Computed values

When a surface Ta atom (bonded to 10 Ta, and to 2 C and W of the adsorbate; level with the adsorbate-free surface's top heavy atom) beside reacted W(CO)6 (split into C5O5W (on Ta) and CO (on Ta)) on bare Ta(110) (coverage 0.81 per nm²) is calculated with PBEsol ΔSCF on r²SCAN+rVV10 geometries (remark: its lab check passed, but had no case like this; other products may be lower), the Ta 4f7/2 binding energy (referenced to the Fermi level, calibrated to one measured line) is 21.99 eV and the ΔBE(Ta 4f7/2) vs. the substrate peak is 0.42 eV.